Simulation summary

We ran SCAN on a rhenium dopant on a silicon site in tetragonal HfCo2Si2 (I4/mmm, #139) (1 in 10) and found that its N(E) within ~0.4 eV of E_F is 0.546 states/eV per atom.

When a neutral Ge vacancy in La3AgAl3Ge2 (P31m) (27-atom cell) is calculated with HSE06, the N(E) within ~0.4 eV of E_F is 0.390 states/eV per atom.

When a germanium dopant on an indium site (site 2 of 3) in orthorhombic GaIn4Zn3Ba2 (C222, #21) (1 in 12) is calculated with PBEsol, the N(E) within ~0.4 eV of E_F is 0.381 states/eV per atom.

When a neutral Mg-on-Rh antisite in Mg6RhPt (C2/m) (32-atom cell) is calculated with HSE06, the N(E) within ~0.4 eV of E_F is 0.276 states/eV per atom.

We ran r²SCAN on a neutral germanium vacancy (next to 4 Sn) in tetragonal ordered Sn0.375Ge0.625 (P-4m2, #115) (32-atom cell) and found that its N(E) within ~0.4 eV of E_F is 0.213 states/eV per atom.

We ran MS-PBEl on a neutral platinum vacancy in orthorhombic Pd5PtZr2 (Pbam, #55) (32-atom cell) and found that its N(E) within ~0.4 eV of E_F is 0.434 states/eV per atom.

We ran PBEsol on Co6PdNi (P3m1) and found that its N(E) within ~0.4 eV of E_F is 1.012 states/eV per atom, its spin polarisation near the Fermi level is -57.83 % and its maximum local spin moment is 1.798 μB.

When tetragonal SnLa4Sb2 (I-42d, #122) is calculated with LDA, the N(E) within ~0.4 eV of E_F is 0.838 states/eV per atom.

When trigonal Pt4HfSe10 (P-3m1, #164) is calculated with GFN1-xTB (tight binding) (remark: doubtful: it relaxed to a cell whose proportions differ from the given one's by over 8%), the N(E) within ~0.4 eV of E_F is 0.510 states/eV per atom.

When a neutral Ta vacancy in TaSiC2 (R3m) (28-atom cell) is calculated with LAK (remark: doubtful: the average over energy may be far from the value at the Fermi level itself, and can even change the other way), the N(E) within ~0.4 eV of E_F is 0.225 states/eV per atom.

We ran r2SCAN+SOC on a silver dopant on a palladium site (site 1 of 2) in tetragonal AuPd5Sr8 (I-4, #82) (5% Ag) and found that its N(E) within ~0.4 eV of E_F is 0.452 states/eV per atom.

When hexagonal InZr6Hf (P-6m2, #187) is calculated with SOGGA, the N(E) within ~0.4 eV of E_F is 1.034 states/eV per atom.

When tetragonal Ta4N5 (I4/m, #87) is calculated with PBEsol, the N(E) within ~0.4 eV of E_F is 0.193 states/eV per atom.

When Cu substituting for Co in Fe6Co2PdNi3 (P2/m) (1 in 4) is calculated with PBEsol, the N(E) within ~0.4 eV of E_F is 0.950 states/eV per atom, the spin polarisation near the Fermi level is -30.94 %, the net spin magnetisation per cell is 39.92 μB and the maximum local spin moment is 2.658 μB.

When tetragonal AgSc2Si2 (P4/mbm, #127) is calculated with LDA, the N(E) within ~0.4 eV of E_F is 0.496 states/eV per atom.

We ran optB88-vdW on neutral boron in an interstitial position in tetragonal zirconium mononitride (ZrN) (I4/mmm, #139) (under +1.6% of biaxial strain in the (001) plane, 32-atom cell) and found that its N(E) within ~0.4 eV of E_F is 0.292 states/eV per atom.

We ran HISS on Au2Ag (I4/mmm) and found that its N(E) within ~0.4 eV of E_F is 0.230 states/eV per atom.

We ran r2SCAN-L on tetragonal AgAu3La2Si4 (P-4m2, #115) and found that its N(E) within ~0.4 eV of E_F is 0.330 states/eV per atom.

We ran WC on tetragonal Sr2Pd4GeBi3 (P-4m2, #115) and found that its N(E) within ~0.4 eV of E_F is 0.505 states/eV per atom.

When a chlorine dopant on a sulfur site (site 3 of 3) in hexagonal Mo3TaS6Se2 (P-6m2, #187) (1 in 18) is calculated with HSE03, the N(E) within ~0.4 eV of E_F is 0.283 states/eV per atom.

When a palladium dopant on an aluminum site (next to 8 Al and 4 Rh) in hexagonal Al5Rh2 (P63/mmc, #194) (1 in 20) is calculated with r²SCAN, the N(E) within ~0.4 eV of E_F is 0.296 states/eV per atom.

We ran PBEsol on hexagonal InPt3 (P63/mmc, #194) and found that its N(E) within ~0.4 eV of E_F is 0.664 states/eV per atom.

We ran r²SCAN on a scandium dopant on a vanadium site in 1T-vanadium(IV) sulfide (1 in 9) and found that its N(E) within ~0.4 eV of E_F is 0.453 states/eV per atom, its spin polarisation near the Fermi level is 72.25 %, its net spin magnetisation per cell is 7.217 μB and its maximum local spin moment is 1.147 μB.

When a neutral palladium vacancy (site 1 of 4) in tetragonal Pd9ZrSb2 (P4/mmm, #123) (24-atom cell) is calculated with LAK, the N(E) within ~0.4 eV of E_F is 0.459 states/eV per atom.